DFT results

- C5H10CdN4O4S2 [P212121], at 4 GPa: r2SCAN+D3(BJ) lattice constant a 7.982 Å, lattice constant b 8.960 Å, lattice constant c 13.79 Å, density 2.469 g/cm³, mean distance to the nearest neighbour 1.205 Å, shortest distance from C to its first shell of neighbours 1.083 Å
- CdSr2O3 [Immm]: HSE06 lattice constant a 3.529 Å, lattice constant b 5.053 Å, lattice constant c 10.51 Å, density 5.946 g/cm³, mean distance to the nearest neighbour 2.440 Å
- MoWIr6Ge8 [R3], under 16 GPa: r2SCAN lattice constant a 6.821 Å, lattice constant c 16.75 Å, density 14.87 g/cm³, mean distance to the nearest neighbour 2.469 Å, shortest distance from Ir to its first shell of neighbours 2.467 Å, longest distance from Ir to its first shell of neighbours 2.500 Å
- CrPd12 [Im-3]: PBEsol (remark: not the ground state) lattice constant a 7.271 Å, density 11.48 g/cm³, mean distance to the nearest neighbour 2.602 Å
- Sr2HfTiSe6 [P4mm]: r2SCAN lattice constant a 5.108 Å, lattice constant c 10.32 Å, density 5.399 g/cm³, mean distance to the nearest neighbour 2.667 Å, shortest distance from Hf to its first shell of neighbours 2.498 Å, longest distance from Hf to its first shell of neighbours 2.775 Å
- CSe2 [P4_2/mnm], optimized at 2 GPa from an initial P42/mnm cell: HSE06+D3 lattice constant a 5.205 Å, lattice constant c 5.857 Å, density 3.557 g/cm³, mean distance to the nearest neighbour 1.681 Å, shortest distance from C to another atom 1.681 Å
- CuAuInAlTe4 [I-4]: HSE06 lattice constant a 6.219 Å, lattice constant c 12.51 Å, density 6.264 g/cm³, mean distance to the nearest neighbour 2.649 Å, shortest distance from Au to its first shell of neighbours 2.738 Å, longest distance from Au to its first shell of neighbours 2.738 Å
- Y2ScInN [P4/mmm]: r2SCAN lattice constant a 4.799 Å, lattice constant c 4.517 Å, density 5.614 g/cm³, mean distance to the nearest neighbour 2.522 Å
- C6H4S4 [P2_1/c], under 3 GPa: r2SCAN+D3(BJ) lattice constant a 13.09 Å, lattice constant b 3.645 Å, lattice constant c 17.29 Å, density 2.064 g/cm³, mean distance to the nearest neighbour 1.303 Å, shortest distance from C to its first shell of neighbours 1.077 Å
- Sn3Sb4 [P-43m], at 2 GPa: r2SCAN lattice constant a 6.144 Å, density 6.036 g/cm³, mean distance to the nearest neighbour 2.833 Å, mean distance from the Sb site to its 3 nearest neighbours 2.833 Å
- Co4PtAl5 [P4/mmm]: r2SCAN lattice constant a 2.805 Å, lattice constant c 15.10 Å, density 7.908 g/cm³, mean distance to the nearest neighbour 2.471 Å, shortest distance from Pt to its first shell of neighbours 2.681 Å, longest distance from Pt to its first shell of neighbours 2.805 Å
- La2Cu3ZnSn4 [P-4m2], +0.75% biaxial strain in the (001) plane: r2SCAN lattice constant a 4.541 Å, lattice constant c 10.68 Å, density 7.603 g/cm³, mean distance to the nearest neighbour 2.765 Å, shortest distance from Cu to its first shell of neighbours 2.534 Å, longest distance from Cu to its first shell of neighbours 2.680 Å
- HfTi2B4 [Immm]: PBEsol lattice constant a 3.076 Å, lattice constant b 3.335 Å, lattice constant c 13.84 Å, density 7.426 g/cm³, mean distance to the nearest neighbour 2.051 Å
- TiAlB4 [P6/mmm], (11-20) in-plane biaxial strain of +1.5%: r2SCAN lattice constant a 3.034 Å, lattice constant c 13.26 Å, density 3.744 g/cm³, mean distance to the nearest neighbour 1.948 Å, shortest distance from B to its first shell of neighbours 1.737 Å, longest distance from B to its first shell of neighbours 1.757 Å
- Cd2Mn2SSe3 [P1], uniaxial [001] strain of +1.2%: r2SCAN lattice constant a 4.159 Å, lattice constant b 6.833 Å, lattice constant c 7.365 Å, density 4.789 g/cm³, mean distance to the nearest neighbour 2.526 Å, shortest distance from S to its first shell of neighbours 2.455 Å
- Ge8SiC7 [P3m1], under 1 GPa: r2SCAN+rVV10 lattice constant a 2.912 Å, lattice constant c 29.21 Å, density 5.365 g/cm³, mean distance to the nearest neighbour 1.889 Å, shortest distance from Si to its first shell of neighbours 1.829 Å, longest distance from Si to its first shell of neighbours 1.829 Å